DFT results

rutile TiO2/SnO2 (101) superlattice, unstressed stack of alternating 1- and 3-cation-plane slabs, Pc
functional: PBEsol
remark: not checked against measurements
lowest non-acoustic phonon frequency at the gamma point (48-atom cell, LO-TO splitting omitted): 94 1/cm
highest Γ-point optical phonon frequency (48-atom cell, without LO-TO splitting): 753 1/cm

(Ba, Hf) co-substituted perovskite SrTiO3 (6 Ba on Sr sites and 6 Hf on Ti sites per 8 formula units), space group Cm, single quasi-random configuration, relaxed stress-free cell
functional: PBEsol
remark: not checked against measurements
lowest non-acoustic phonon frequency at the gamma point (40-atom cell, LO-TO splitting omitted): 55 1/cm
highest Γ-point optical phonon frequency (40-atom cell, without LO-TO splitting): 829 1/cm

Y-doped anatase TiO2 with 1 Y on the Ti sublattice and 1 Li at interstitial sites per 16 f.u., stress-free P1 structure, lowest-energy arrangement identified
functional: PBEsol
remark: not checked against measurements
lowest non-acoustic phonon frequency at the gamma point (49-atom cell, LO-TO splitting omitted): 68 1/cm
highest Γ-point optical phonon frequency (49-atom cell, without LO-TO splitting): 837 1/cm

perovskite SrHfO3 supercell of 8 formula units with 2 Sr replaced by Na and 1 O removed, most stable configuration found, stress-free, Pm symmetry
functional: PBEsol
remark: not checked against measurements
lowest non-acoustic phonon frequency at the gamma point (39-atom cell, LO-TO splitting omitted): 56 1/cm
highest Γ-point optical phonon frequency (39-atom cell, without LO-TO splitting): 878 1/cm

Sr-site-substituted SrTiO3 in the perovskite structure (4 Ba per 8 f.u.), one quasi-random cell, (111) film at 0% biaxial strain, space group Cc
functional: PBEsol
remark: not checked against measurements; for one orientation of the dopants
lowest non-acoustic phonon frequency at the gamma point (40-atom cell, LO-TO splitting omitted): 90 1/cm
highest Γ-point optical phonon frequency (40-atom cell, without LO-TO splitting): 798 1/cm

perovskite BaTiO3 with 3 La for Ba and 3 Al for Ti in 8 formula units, one quasi-random cell, stress-free, space group Cm
functional: PBEsol
remark: not checked against measurements
lowest non-acoustic phonon frequency at the gamma point (40-atom cell, LO-TO splitting omitted): 44 1/cm
highest Γ-point optical phonon frequency (40-atom cell, without LO-TO splitting): 796 1/cm